crystal & system & functional & mean coordination bond length ⟨V–O(carboxyl)⟩ [Å] & ⟨r(V–O_oxo)⟩ [Å] & average V–OH₂ bond length [Å] & hydrogen-bond number NHB (donor: solute, acceptor: outer waters) & nHB accepted from outer-shell waters \\
\hline
aqueous species VO₂(C₄H₆O₆)(H₂O)₃⁺ & octahedral, singlet, ligand bound by 1 carboxyl O, protonated at alcohol O ×2 and carboxyl O ×2; ligand, in any protonation state: L-tartrate & B3LYP-D4/C-PCM with 12 explicit outer waters & 2.203 & 1.617 & 2.111 & 6 & 5 \\